Computed values

## Os3AlSi2 (P-3m1, no. 164), (10-10)-oriented surface
r2SCAN results
surface energy: 2.6 J/m²

## CdBeTe2 (P-4m2, no. 115)
r2SCAN results
magnetic moment: 0.0 μB per atom

## Zn3Ga (P63/mmc)
r2SCAN results
magnetic moment: 0.0 μB per atom

## CuInHfS4 (Imma, no. 74)
r²SCAN+rVV10 results
magnetic moment: 0.0 μB per atom

## Ba2Y2O5 (Pbam, no. 55)
r2SCAN results
density: 5.47 g/cm³
cohesive energy: 6.30 eV/atom

## MgPtGe (P-62m, no. 189)
r2SCAN results
magnetic moment: 0.0 μB per atom

## OsPt2Sb2As2Te2 (Pca21, no. 29), start: HSE06
G₀W₀@HSE06 results
least direct gap by G0W0 from HSE06: 0.55 eV
excess of the least direct gap over the band gap by G0W0 from HSE06: 0.31 eV

## Rb8WMo8Sb6TeO48 (C2, no. 5)
r2SCAN results
volume: 15 Å³ per atom

## BaSr2(O2)3 (C2/m, no. 12)
r2SCAN results
hole self-trapping energy: 1.04 eV
depth of the self-trapped hole's level: 2.43 eV

## Ta36SnSi17C18 (P-6m2, no. 187)
PBEsol results
formation energy: -0.6 eV per atom

## BeGeAs2 (I-42d, no. 122)
r2SCAN results
volume: 20 Å³ per atom

## Mn2PtB2 (Cmmm, no. 65)
r2SCAN results
theoretical band gap: 0.0 eV

## TiSi17N24 (Pm, no. 6), (10-1)-oriented surface
r2SCAN results
surface energy: 2.3 J/m²

## Cs3CuMgSF4 (P21/m, no. 11)
r2SCAN results
theoretical band gap: 2.4 eV

## RuOs (P-6m2, no. 187)
r2SCAN results
volume: 14 Å³ per atom

## KSc3O4 (R-3m, no. 166)
PBEsol results
shear modulus: 84 GPa
Young's modulus: 209 GPa

## Na7AsS2 (Cmcm, no. 63), (131)-oriented surface
HSE06, as a correction to r²SCAN+rVV10 results
ionisation energy by HSE06: 2.96 eV
electron affinity by HSE06 at the most stable face: 1.09 eV

## SrPd4O5 (I4/m, no. 87)
PBEsol results
magnetic moment: 0.0 μB per atom

## RaNbO3 (Pm-3m, no. 221)
r2SCAN results
magnetic moment: 0.0 μB per atom

## Ba2Sr2Ni8V7SiO32 (P1, no. 1)
r²SCAN+U results
formation energy: -2.3 eV per atom

## MgPdCd2 (I4/mmm, no. 139)
r2SCAN results
volume: 18 Å³ per atom

## SrZnO2 (P4/mmm, no. 123)
r2SCAN results
formation energy: -2.2 eV per atom

## MgBeS2 (I-42d)
HSE06 results
theoretical least direct gap: 4.15 eV

## Sc4Zr3WN8 (R-3m, no. 166)
PBEsol results
volume: 11 Å³ per atom

## Ca2Ge (P-62m, no. 189)
r2SCAN results
bulk modulus: 40 GPa

## inverse perovskite Ba3PbO (Pm-3m)
r²SCAN+rVV10 results
formation energy: -1.6 eV per atom

## Re5Ge3 (I4/mcm, no. 140), (100)-oriented surface
r2SCAN results
remark: perhaps lowered by a distortion
surface energy: 1.2 J/m²

## CuNbO3 (C2/m, no. 12)
r2SCAN results
electron self-trapping energy: 0.23 eV
depth of the self-trapped electron's level: 0.53 eV

## Cu2BeSiTe4 (Pc)
r2SCAN results
theoretical band gap: 0.8 eV

## Ca3CdTe4O16 (P2, no. 3)
r2SCAN results
density: 5.05 g/cm³
energy above competing phases: 2 meV/atom
cohesive energy: 4.35 eV/atom

## Ti3NbN5 (Cmcm)
PBEsol results
magnetic moment: 0.0 μB per atom

## NaBaInS3 (Cmcm, no. 63)
r²SCAN+rVV10 results
volume: 24 Å³ per atom